Calculated properties

shorted MFM stack of RuAl(110)/o-Hf0.5Zr0.5O2(001) (Pca21)/RuAl(110), 8 cation planes thick, ordered alloy, CsCl-type RuAl strained to fit the film, abrupt single-domain model, polarization counted from cubic fluorite, with 1/2 F added for each outermost cation at its top interface, polarized away from the top interface, at the interface that the polarization points toward
functional: r²SCAN+rVV10
remark: not checked against measurements; the film reconstructed here
area-normalised count of contacts from film zirconium to electrode ruthenium: 7.6 per nm²
closest Zr(film)···Ru(electrode) contact: 2.49 angstrom
average Zr(film)–Ru(electrode) contact distance: 3.03 angstrom
area-normalised count of contacts from film hafnium to electrode ruthenium: 6.3 per nm²
closest Hf(film)···Ru(electrode) contact: 2.58 angstrom
average Hf(film)–Ru(electrode) contact distance: 2.96 angstrom